First-principles data

cobalt monosilicide [P2_13, cubic], free-standing 0.66 nm thick (100) film, 12 atomic layers thick, both Co/Si surface layers 1.32 Å above the subsurface Co/Si layer as cut | r²SCAN (remark: this method missed its lab check on elements' work functions; magnetic here, unlike the bulk, perhaps spuriously) | work function 4.74 eV
α-cristobalite SiO2(101) slab with single (Q3) silanols at a coverage of 4.9 nm⁻², F atom (bonded to B; F-B 1.34 Å) of intact adsorbed BF3, areal coverage of 0.61 per square nanometer | HSE06 ΔSCF on r2SCAN+rVV10 geometries (remark: not checked against measurements) | core-level F 1s binding-energy shift (relative to F bonded to B in gaseous BF3) -2.64 eV
clean NiSi(010) (Pnma setting, b the shortest axis), surface Si atom (bonded to 2 Ni and Si, and to 2 O of the adsorbate; 0.3 Å above the adsorbate-free surface's top heavy atom) beside reacted O3 (split into O (on Si) and 2 × O (on Ni and Si)), areal coverage of 0.89 per square nanometer | r2SCAN+rVV10 (remark: the thin slab distorts; the surface is metastable, as it has a lower form; other products may be lower) | shortest bond length Si-Ni 2.40 Å | longest bond length Si-Ni 2.42 Å | bond length Si-Si 2.50 Å | shortest bond length Si-O (to the adsorbate) 1.63 Å | longest bond length Si-O (to the adsorbate) 1.71 Å
carborundum [P6_3mc, hexagonal], Se on Si's site at the stacking fault (4,1) on (0001), 4H phase, Zhdanov symbol read toward the Si-terminated face, defect charge 0, with respect to its quasi-cubic bulk site | PBEsol on rescaled r2SCAN geometries (VASP) (remark: not checked against measurements; a lower structure may be missing) | site energy (0.3 Å from the fault's middle towards the cation face, in cubic stacking) 0.141 eV | site energy (2.2 Å from the fault's middle towards the anion face, in cubic stacking) 0.152 eV | site energy (4.7 Å from the fault's middle towards the anion face, in cubic stacking) 0.001 eV
ordered Hf0.5Zr0.5O2 [Pc, monoclinic], C_{O}-H_{i} complex, ordered alloy, ground-state structure in each charge state | HSE06 (remark: not checked against measurements) | relaxation volume (charge +1, Fermi level at the valence band top) 6.5 Å³ | relaxation volume (charge +1, Fermi level at the conduction band bottom) 8.3 Å³ | slope of the formation energy with tensile biaxial strain in the (001) plane (charge +1, Fermi level at the valence band top) -93 meV/% | slope of the formation energy with tensile strain under uniaxial stress along [100] (charge +1, Fermi level at the valence band top) 8 meV/%
tin(IV) oxide [P4_2/mnm, tetragonal], slip by [10-1] on (101), interplanar spacing 1.03 Å at the slip plane | PBEsol on r2SCAN geometries (remark: not checked against measurements) | unstable stacking fault energy (also relaxed sideways) 2899 mJ/m²
Mo(PF3)3 on Si-terminated Mo3Si(110) | RPBE//rev-vdW-DF2 (remark: the same calculation in rev-vdW-DF2 missed its lab check) | formation energy (against Mo(s), HF(g), PH3(g) and H2(g)) -4.51 eV
amorphous InGaZnO4 (cooled at 270 K/ps), O atom (bonded to 1 In and 2 Zn; 3.46 Å from the defect) at an O vacancy (charge 0; the missing O was bonded to 1 In, 1 Ga and 2 Zn; nearest metals Ga at 1.7 Å, In at 1.8 Å, Zn at 2.5 Å, Zn at 2.6 Å and Ga at 3.4 Å) | LAK on r2SCAN geometries (remark: such values missed their lab check; a learned potential made the glass) | quadrupole coupling C_Q of ¹⁷O 4.24 MHz
single copper adatom on a pseudomorphic nickel monolayer on copper (111) | transition-state theory on PBEsol (remark: not checked against measurements; the added element's arrangement is assumed; only a scale, as the barrier is under 3 kT) | rate per path of hopping in the easiest direction (25 °C) 1.7e+11 s⁻¹ | rate per path of hopping in the easiest direction (100 °C) 2.8e+11 s⁻¹ | rate per path of hopping in the easiest direction (250 °C) 5e+11 s⁻¹ | rate per path of hopping in the easiest direction (400 °C) 6.9e+11 s⁻¹
amorphous indium gallium zinc oxide with an atomic ratio of In:Ga:Zn = 5:1:6, O atom (bonded to 2 In and 2 Zn; 2.70 Å from the defect) at an O vacancy holding one H (charge +1; as H on metal; the missing O was bonded to 2 In and 2 Zn; nearest metals Zn at 1.9 Å, In at 2.0 Å, In at 2.2 Å, Zn at 2.4 Å and Zn at 3.0 Å) | HSE06 on r2SCAN geometries (remark: such values missed their lab check; a learned potential made the glass; the sign means little, as η is near 1) | quadrupole coupling C_Q of ¹⁷O 2.01 MHz
reaction 1/2 [IrCl3]2(g) + 3 HCOOH(g) → Ir(s) + 3 CO2(g) + 3/2 H2(g) + 3 HCl(g) | rev-vdW-DF2 (remark: this method missed its lab check, putting depositions too far uphill) | electronic reaction energy -1.86 eV | reaction free energy with each gas at 1 bar (200 °C) -4.69 eV | reaction free energy with each gas at 1 bar (300 °C) -5.16 eV | reaction free energy with each gas at 1 bar (400 °C) -5.64 eV
reaction CH2C(C)CHO* + O* → CH2C(C)CO* + OH* on the Ru(10-15) surface | harmonic transition-state theory on rev-vdW-DF2 (remark: this method missed its lab check on barriers) | log10 of the forward rate constant in s⁻¹ (200 °C, per site at unit coverages) -4.1 | log10 of the forward rate constant in s⁻¹ (300 °C, per site at unit coverages) -1.1 | log10 of the forward rate constant in s⁻¹ (400 °C, per site at unit coverages) 1.0 | log10 of the backward rate constant in s⁻¹ (300 °C, per site at unit coverages) 0.7
reaction Ru(Me-amd)2(CO)2* → Ru(Me-amd)(CO)2* + Me-amd* on Al-terminated RuAl(100), Me-amd: N,N'-dimethylacetamidinate | harmonic transition-state theory on optB88-vdW//rev-vdW-DF2 (remark: the same calculation in rev-vdW-DF2 missed its lab check on barriers; the saddle is mainly another motion than the bond's breaking) | log10 of the forward rate constant in s⁻¹ (200 °C) 2.1 | log10 of the forward rate constant in s⁻¹ (300 °C) 4.0 | log10 of the forward rate constant in s⁻¹ (400 °C) 5.3 | log10 of the backward rate constant in s⁻¹ (300 °C, per site at unit coverages) -25.1 | log10 of the reaction probability per collision from the gas (300 °C) 0.0
the gas-phase dissociation Al(NEtMe2) → Al + NEtMe2 | PBE0-D3(BJ)//ωB97X-D3(BJ) (remark: not checked against measurements) | bond dissociation energy at 0 K 0.74 eV
polar orthorhombic (Pca21) ZrO2 with La on 6.25% of the cation sites and compensating vacancies on 1.56% of the O sites, (111) film at -2% biaxial strain, one quasi-random Zr30La2O63 cell | r2SCAN+rVV10 | effective coordination number of La 6.9 | mean bond length of La 2.403 Å | effective coordination number of Zr 6.6 | mean bond length of Zr 2.130 Å | effective coordination number of O 3.3 | mean bond length of O 2.135 Å
the gas-phase dissociative electron attachment e⁻ + TaO(OH) → Ta(OH)⁻ + O | ωB97M-V//ωB97X-D3(BJ) (remark: not checked against measurements; spin-contaminated) | thermochemical threshold energy at 0 K 7.56 eV